DFT results

At the hybrid DFT (HSE06) level, the Pd_C defect in 3C-SiC (#216) shows a distance between Pd and its nearest neighbor Si in the +1 charge state of 2.25 Å, a magnitude of the Pd displacement from its lattice site for defect charge +1 of 0.40 Å, a distance between Pd and its nearest neighbor Si in the 0 charge state of 2.26 Å and a magnitude of the Pd displacement from its lattice site for defect charge 0 of 0.48 Å.
At the hybrid DFT (HSE06) level, the Pd_Si defect in GeSi3 (#115) (at the 1c lattice site of an ordered alloy, surrounded by 4 silicon atoms averaging 2.36 Å from the site) shows a distance between Pd and its nearest neighbor Si in the +1 charge state of 2.36 Å, a magnitude of the Pd displacement from its lattice site for defect charge +1 of 0.08 Å, a distance between Pd and its nearest neighbor Si in the 0 charge state of 2.32 Å, a magnitude of the Pd displacement from its lattice site for defect charge 0 of 0.26 Å, a distance between Pd and its nearest neighbor Si in the -1 charge state of 2.32 Å and a magnitude of the Pd displacement from its lattice site for defect charge -1 of 0.20 Å.